DFT results

At the LC-ωPBE level, rhombohedral Sn3PtS7Te (#160) shows a calculated minimum vertical band gap of 5.525 eV. At the HSE06 level, orthorhombic Li3Sc3Pd2PtSi3 (#44) shows a calculated minimum vertical band gap of 1.281 eV. According to r²SCANh, tetragonal SrPbSn2O6 (#121) (+1.5% (100) biaxial strain) has a calculated minimum vertical band gap of 3.341 eV and a median photon energy hν for optical transitions of 8.631 eV. At the GW (G₀W₀@r²SCAN) level, trigonal Pb4Zn4Se7Te (#156) shows a calculated minimum vertical band gap of 1.045 eV. According to HSE06, rhombohedral ZrTiPd2Si2 (#160) ((11-20) plane strained biaxially by +2.4%, remaining dimensions unchanged) has a calculated minimum vertical band gap of 1.618 eV, a median photon energy hν for optical transitions of 3.360 eV, an E_strain of 20.97 meV/atom and a mean in-plane stress σ∥ (positive = tensile) of 7.769 GPa. At the HSE06 level, orthorhombic Cd2Zn2SeTe3 (#42) shows a calculated minimum vertical band gap of 1.616 eV. According to HSE06, Y4Ag4Se3STe4 (Pm) has a calculated minimum vertical band gap of 2.362 eV and a direction-averaged hole mass mh (harmonic mean) of 0.787 mₑ. At the HISS level, HfMo2Se2Te4 (P3m1) (remark: doubtful: the gap is so narrow that the bands may be crossed or inverted) shows a calculated minimum vertical band gap of 0.932 eV. At the GW (G₀W₀@r²SCAN) level, hexagonal AlSe (#186) shows a calculated minimum vertical band gap of 3.471 eV. According to HSE06, tetragonal MgZn4STe4 (#119) (under uniaxial strain of +3% in the [110] direction) has a calculated minimum vertical band gap of 2.148 eV, an E_strain of 3.061 meV/atom and a uniaxial stress σ (positive in tension) of 1.301 GPa. At the LAK level, elpasolite Cs2KGaF6 (under uniaxial strain of +2% in the [001] direction) shows a calculated minimum vertical band gap of 7.021 eV. At the HSE06@PBE level, monoclinic KAuCl4 (#14) (under uniaxial strain of +0.8% in the [010] direction) shows a calculated minimum vertical band gap of 2.770 eV.